Calculated properties

Q: What does HISS give for a (10-10) film of Zr6VGa2 (about 13 Å thick (on the ordered crystal's own axes), with Sn for the outermost Ga)?
A: The average DOS within approximately ±0.2 eV of the Fermi level is 0.719 states/eV per atom.

Q: What does LDA give for the (001) surface of Mg2La3In4 (space group C2/m) (17.2 Å film)?
A: The average DOS within approximately ±0.2 eV of the Fermi level is 0.694 states/eV per atom.

Q: What does WC give for the (100) surface of Mg2Sn5 (space group P4/mbm) (5.2 Å film) (remark: doubtful)?
A: The average DOS within approximately ±0.2 eV of the Fermi level is 0.579 states/eV per atom.

Q: What does vdW-DF give for Ga2Pd7Sc (space group No. 139)?
A: The average DOS within approximately ±0.2 eV of the Fermi level is 0.174 states/eV per atom.

Task: estimate the GGA-PBEsol result for a slab model of the (11-20) surface of Ni2P2Ta (about 15 Å thick (on the ordered crystal's own axes), with Co for the outermost Ni).
Answer: average DOS within approximately ±0.2 eV of the Fermi level 0.728 states/eV per atom, spin polarization P close to the Fermi level -10.83 % and max. atomic spin moment m_s 0.338 Bohr magnetons

Q: What does MS1 give for MoNTi(100) (space group No. 129) (7.6 Å film)?
A: The average DOS within approximately ±0.2 eV of the Fermi level is 0.653 states/eV per atom.

Task: estimate the GGA-PBEsol result for Al8CuRu3(010) (space group No. 71) (8.3 Å film).
Answer: average DOS within approximately ±0.2 eV of the Fermi level 0.376 states/eV per atom

Task: estimate the r²SCAN result for Co2Fe3Pt(10-10) (space group No. 164) (10.5 Å film).
Answer: average DOS within approximately ±0.2 eV of the Fermi level 0.652 states/eV per atom and spin polarization P close to the Fermi level -51.96 %

Task: estimate the r²SCAN result for the (11-20) surface of Pd2Cu7 (space group P-31m) (9.0 Å film).
Answer: average DOS within approximately ±0.2 eV of the Fermi level 0.333 states/eV per atom

Task: estimate the r²SCAN result for the (100) surface of TiCo3 (space group I4/mmm) (3.6 Å film) (remark: doubtful).
Answer: average DOS within approximately ±0.2 eV of the Fermi level 1.031 states/eV per atom, spin polarization P close to the Fermi level -17.57 % and max. atomic spin moment m_s 1.669 Bohr magnetons

Task: estimate the r²SCAN result for the (010) surface of WInO4 (space group Cmmm) (3.5 Å film).
Answer: average DOS within approximately ±0.2 eV of the Fermi level 0.601 states/eV per atom

Task: estimate the r²SCAN result for Cu2Pd5Ti(100) (space group No. 139) (3.9 Å film) (remark: doubtful).
Answer: average DOS within approximately ±0.2 eV of the Fermi level 0.280 states/eV per atom